Computed values

* GaSb (gallium antimonide) (space group R3m), Zn atom occupying a Ga lattice site (Zn_Ga), 1-in-16 doping, with -1.5% equibiaxial strain parallel to (111): DFT-LDA (remark: doubtful: it includes the strain energy of another functional's geometry) substitution energy 0.3 eV
* AlGaAsSb (space group R3m), Si atom occupying an As lattice site (Si_As), +0.8% biaxial strain in the (0001) plane (indexed on the ordered cell), 1 in 7: PET-OMAD-S (machine-learned potential) substitution energy 1.3 eV
* Mg-Y compound MgY2 (space group R32), La atom occupying an Y lattice site (La_Y) (next to 4 Mg and 8 Y), 1/16 substitution: DFT (PBEsol) substitution energy 0.0 eV
* WMoN2 (space group P3m1), S substituting for N (site 3 of 4), 1 in 16: DFT (PBEsol) substitution energy 1.9 eV
* α-calcium pentafluoroaluminate, In atom occupying an Al lattice site (In_Al), 1/4 substitution: MACE-MPA-0 (machine-learned potential) substitution energy 4.5 eV
* cobalt nickel silicide CoNiSi4 (space group P4/nmm), Ga atom occupying a Si lattice site (Ga_Si) (next to 2 Co, 2 Ni and 6 Si), 1/32 substitution: PET-OMat-S (machine-learned potential) substitution energy 0.3 eV
* iron cobalt silicide FeCoSi4 (space group R-3m), Zn atom occupying a Fe lattice site (Zn_Fe), 1/4 substitution: DFT (PBE) (remark: doubtful) substitution energy 1.5 eV
* indium gallium aluminum arsenide InGa2AlAs4 (space group R3m), Hg atom occupying a Ga lattice site (Hg_Ga) (site 1 of 4), 1/12 substitution: r2SCAN+D3(BJ) (remark: doubtful: it includes the strain energy of another functional's geometry) substitution energy 1.7 eV
* hcp cesium, substitutional Ba dopant (Ba_Cs), 1/36 substitution: DFT (PBE) substitution energy 0.6 eV
* 6H-zinc(II) sulfide, Al atom occupying a Zn lattice site (Al_Zn) (site 2 of 3), 1/18 substitution: PBE+D3(BJ) (remark: doubtful: it includes the strain energy of another functional's geometry) substitution energy 1.4 eV
* indium gallium oxide InGaO3 (space group R3c), Si atom occupying a Ga lattice site (Si_Ga), 1/8 substitution: PBEsol+D3 (remark: doubtful: it includes the strain energy of another functional's geometry) substitution energy -0.9 eV
* HfTeSe (space group P3m1), S atom occupying a Se lattice site (S_Se), 1/9 substitution: LAK (remark: doubtful: it includes the strain energy of another functional's geometry) substitution energy -0.5 eV